First-principles data

| compound | symmetry | system | method | remark | result |
|---|---|---|---|---|---|
| additional beryllium atom in the amorphous Si₃N₄ matrix | - | most stable site in each amorphous cell, cell-averaged | r2SCAN | not checked against measurements; a learned potential made the glass; the guest binds to a flaw of the glass in some cells | (0/2+) thermodynamic transition level above the valence band edge 1.54 eV |
| ordered Hf₀.₅Zr₀.₅O₂ | Pc | tungsten–hydrogen complex (W_Hf–Hᵢ), ordered alloy, ground-state structure in each charge state | DD-r2SCAN | not checked against measurements | (−/0) thermodynamic transition level above the valence band edge 4.49 eV; d(E_T − E_V)/dp, 0/-1 level 31 meV/GPa; d(E_C − E_T)/dp, 0/-1 level -18 meV/GPa |